Computed values

We ran r2SCAN + spin-orbit coupling on Ca3ZrSi2O9 [P2_1/c] and found that its valence spin splitting is 0.00 meV, its valence spin splitting coefficient α is 0.00 eV Å, its conduction spin splitting is 0.00 meV and its conduction spin splitting coefficient α is 0.00 eV Å.
When Zn(BH4)2 [I4122] is calculated with r2SCAN + spin-orbit coupling, the valence spin splitting is 0.00 meV and the conduction spin splitting is 0.00 meV.
When C2H2BClF3N [P-1] is calculated with r2SCAN + spin-orbit coupling, the valence spin splitting is 0.00 meV, the valence spin splitting coefficient α is 0.00 eV Å, the conduction spin splitting is 0.00 meV and the conduction spin splitting coefficient α is 0.00 eV Å.
When CsSnSbF6 [P3] is calculated with r2SCAN + spin-orbit coupling, the valence spin splitting is 0.00 meV and the conduction spin splitting is 56 meV.
When LiTiF5 [Immm] is calculated with r2SCAN + spin-orbit coupling, the valence spin splitting is 0.00 meV, the valence spin splitting coefficient α is 0.00 eV Å, the conduction spin splitting is 0.00 meV and the conduction spin splitting coefficient α is 0.00 eV Å.
When Na5NbS4Cl2 [Amm2] is calculated with r2SCAN + spin-orbit coupling, the valence spin splitting is 0.00 meV and the conduction spin splitting is 0.00 meV.
When Li2MgTiO4 [I-4m2] is calculated with r2SCAN + spin-orbit coupling, the valence spin splitting is 6 meV and the conduction spin splitting is 0.00 meV.
We ran r2SCAN + spin-orbit coupling on BaMgH3F [Cmcm] and found that its valence spin splitting is 0.00 meV, its valence spin splitting coefficient α is 0.00 eV Å, its conduction spin splitting is 0.00 meV and its conduction spin splitting coefficient α is 0.00 eV Å.
When NbSe2ICl [P-1] is calculated with r2SCAN + spin-orbit coupling, the valence spin splitting is 0.00 meV, the valence spin splitting coefficient α is 0.00 eV Å, the conduction spin splitting is 0.00 meV and the conduction spin splitting coefficient α is 0.00 eV Å.
When C13H9ClFNO [Cc] is calculated with r2SCAN + spin-orbit coupling, the valence spin splitting is 0.00 meV and the conduction spin splitting is 0.00 meV.
We ran r2SCAN + spin-orbit coupling on CsBa2Nb3O10 [P4/mmm] and found that its valence spin splitting is 0.00 meV, its valence spin splitting coefficient α is 0.00 eV Å, its conduction spin splitting is 0.00 meV and its conduction spin splitting coefficient α is 0.00 eV Å.
We ran r2SCAN + spin-orbit coupling on SrCdOS [P6_3mc] and found that its valence spin splitting is 0.00 meV and its conduction spin splitting is 0.00 meV.